First-principles data

Crystal & Case & Theory & Remark & Result \\
\hline
clean Mo(110) & surface Mo atom (bonded to 10 Mo, and to 2 C and Mo of the adsorbate; 0.1 Å above the adsorbate-free surface's top heavy atom) beside the adsorbed product of the step Mo(CO)6 → Mo(CO)5* + CO*, θ = 0.89 nm⁻² & r2SCAN on r2SCAN+rVV10 geometries & the product may have lower forms & Bader charge of Mo (ground state) 0.51 e; Bader charge of Mo (with the core hole, counting its charge) 0.02 e \\
the aqueous cleavage of the Si-N bond of Si(NH2)2F-NHSiH3 (a cluster model of silicon nitride) by HCl & 3 further explicit waters, etchant at 1 mol/L, its parts already together, associative path & PBE0-D3(BJ)/SMD//B3LYP-D4 & this method missed its lab check; probably overstates the barrier, as another protonated group would leave first; ωB97M-V's Si-N barriers are far below those from measured etch rates & Gibbs energy barrier at 25 °C (largest rise from the reactants or any minimum reached first, even off the path) 113.7 kJ/mol; log10 of the Eyring rate per bond in s⁻¹ (25 °C, 1 mol/L of preassociated etchant) -7.1 \\
gaseous InMe(OtBu) & name: (tert-butoxo)(methyl)indium & ωB97X-D3(BJ) & - & Hirshfeld charge on the In atom 0.43 e; Hirshfeld charge on the methyl ligand -0.13 e; Hirshfeld charge on the tert-butoxo ligand -0.30 e; Hirshfeld spin population on the In atom 0.63; Hirshfeld spin population on the methyl ligand 0.23; Hirshfeld spin population on the tert-butoxo ligand 0.14 \\
B substituting for Si at the metastable form of the coincidence interface of C54 TiSi2(001) with N-terminated wurtzite AlN(000-1) & solute density one per 0.79 nm², 4:9 coincidence cell, 0.1° rotation, AlN strained by 2.5% and 1.9%, cell setting with a shortest and c longest & RPBE & the same calculation in r2SCAN missed its lab check; an idealized interface, with no sites tried inside the AlN; the clean interface may be only metastable; the conductor would break within itself first & Rice-Wang change in the work of separation per solute atom (negative if embrittling) (solute on the TiSi2 fracture surface) -0.24 eV \\